Simulation summary

DFT (PBEsol) gives Cd3Dy (space group I4/mmm) a magnetization M of 0.0 μB per atom.
DFT (PBEsol) predicts that FeMn2Ni (space group P2/m) (in the FePd2Ni lattice) has a magnetization M of 2.3 μB per atom.
rev-vdW-DF2+SOC gives VMo2PtTe8 (space group P2/m) a magnetization M of 0.1 μB per atom.
rev-vdW-DF2 predicts that CrAs3Se6S2 (space group C2/m) has a magnetization M of 0.1 μB per atom.
DFT (PBEsol) gives LaCrO4 (space group C2/c) (remark: doubtful: it relaxed to a cell whose proportions differ from the given one's by over 8%) a magnetization M of 0.2 μB per atom.
PBEsol+SOC gives Co6PtPd (space group P4/mmm) (uniaxial ε_[110] = +3.6%, ε_⊥ = 0) a magnetization M of 1.4 μB per atom.
rMS-RPBEl predicts that FeCo8 (space group I4/mmm) (ε_[100] = +1.6%, uniaxial) has a magnetization M of 1.8 μB per atom.
HSE06 hybrid DFT predicts that NiMoO3 (space group R-3) has a magnetization M of 0.2 μB per atom.